compound; space group; experiment; theory; formation enthalpy [eV atom⁻¹]
orthorhombic AuGaTe₂; Ibam; -; r2SCAN+rVV10; -0.26
monoclinic Ba₈Ga₂Pd; C2/m; -; r2SCAN+rVV10; -0.27
orthorhombic CaCrO₆Si₂; Pbca; -; r2SCAN+U; -2.93
monoclinic Ag₅La₄Ru₂; P2/m; -; r²SCAN; -0.22
cubic BaPd₃S₄; Pm-3n; -; r²SCAN; -0.84
monoclinic AgBa₃Nb₂O₉; C2/m; -; r²SCAN; -2.78
IrCu3; R-3m; -; r²SCAN; 0.05
tetragonal Ni₉SiTi₂; P4/mmm; -; r²SCAN; -0.45
tetragonal O₆SbSn₂; P4₂/mnm; -; r²SCAN; -1.64
tetragonal Al₅LaRu; P4/mmm; -; r²SCAN; -0.47
monoclinic I₅In₂Tl₃; C2/m; -; r2SCAN+rVV10; -0.61
triclinic CO₇SiY₂; P-1; -; r²SCAN; -3.11
monoclinic LaOSb; C2/m; -; r²SCAN; -2.47
monoclinic HfO₂; C2/m; HfO2 (monoclinic, P21/c): formation enthalpy = -1144.7 kJ/mol (298 K); r²SCAN; -3.68
triclinic Nd₅O₁₂V₂; P-1; -; r2SCAN+U; -3.37
Ba4RhAsI2; P2/m; -; r2SCAN+rVV10; -1.36
Ba2Pd4PtSn3; P-4m2; -; r²SCAN; -0.66
tetragonal Al₉Cu₂Y; I4₁/amd; -; r²SCAN; -0.17
triclinic Nb₅Pd₂Ta₄; P-1; -; r²SCAN; -0.08
tetragonal Cu₄InSc₅; P4/mmm; -; r²SCAN; -0.32
trigonal As₂LaNi₂Zr; P-3m1; -; r²SCAN; -1.05
monoclinic Cu₃HfZn; P2₁/m; -; r²SCAN; -0.14
KNaZrSe3; C2/c; -; r2SCAN+rVV10; -1.51
tetragonal C₁₀H₆CaN₄O₄; I4₁/amd; -; r2SCAN+rVV10; -0.51
Ca2Pd6InB; C2/m; -; r²SCAN; -0.60
TiW; Pbcm; -; r²SCAN; 0.02
cubic NiTiZn₃; Pm-3m; -; r²SCAN; -0.27
Ba2Mg16Al; R3m; -; r²SCAN; -0.07
monoclinic CaGeH₂O₄; Cc; -; r²SCAN; -1.98
tetragonal BiPt₅Si; P4/mmm; -; r²SCAN; -0.35
A-site-ordered perovskite Cu₃Mn₄O₁₂Tm; -; -; r2SCAN+U; -1.86
tetragonal F₁₀KRa₄; I4/m; -; r²SCAN; -3.62